{"compound": "the reaction SiH(CH3)3* → SiH(CH3)2* + CH3* on Mo(110) precovered with 4.5 N(CH3)2 per nm²", "system": "1.12 nm² cell", "method": "harmonic transition-state theory on RPBE//rev-vdW-DF2", "remark": "the layer rearranges into a higher form than its reference, and a lower one may exist; the barrier may be too low, as DFT didn't follow the whole path; may be too fast, as any rise to the separated fragments isn't counted; the reactant is unbound in this method, so this means little", "log10 of the forward rate coefficient in s⁻¹ at 200 °C": -17.6, "log10 of the forward rate coefficient in s⁻¹ at 300 °C": -12.4, "log10 of the forward rate coefficient in s⁻¹ at 400 °C": -8.8}
{"compound": "WOF4* → WOF3* + F* on W-precovered, Si-terminated tetragonal WSi2(112) (18.5 W/nm²)", "system": "1.24 nm² cell", "method": "rev-vdW-DF2", "remark": "this method missed its lab check on clean surfaces' barriers; the layer is metastable; only an estimate, as no saddle converged; it binds differently on the clean surface; the clean surface's value is doubtful", "E_TS(covered) − E_TS(clean), both relative to the gas phase [eV]": -4.88}